Calculated properties

ωB97M-V/SMD//B3LYP-D4 gives the third transition state in the aqueous cleavage of the Si-N bond of Si(NHSiH3)2(OH)-NHSiH3 (a cluster model of silicon nitride) by water (helped by H2PO4⁻) (3 further explicit waters, etchant at 1 mol/L, associative path; at this point: Si-N breaks) a WBI of the Si–N bond to the leaving group of 0.23, an intrinsic atomic orbital partial charge on the central silicon atom of 1.78 e and a leaving-nitrogen IAO charge of -0.96 e.